DFT-PBEsol predicts that SnBa3S4 (Pmm2) (at 2 GPa) has a volume per atom of 27.7 Å^3/atom. revPBE0+SOC predicts that KNaCdSnS4 (I-4) (remark: without LO-TO splitting) has a highest Γ-point phonon frequency of 355 cm-1. HISS gives δ-Al3Pd2 (remark: without LO-TO splitting) a highest Γ-point phonon frequency of 337 cm-1. r2SCAN+D3(BJ) gives HfSeTe (P3m1) (+2.4% uniaxial strain along [11-20]) a density of electronic states g(E) within roughly 0.2 eV on either side of the Fermi level of 0.165 states/eV per atom, an energy relative to the unstrained structure of 4.344 meV atom⁻¹ and an axial stress under uniaxial loading (tensile positive) of 2.154 GPa.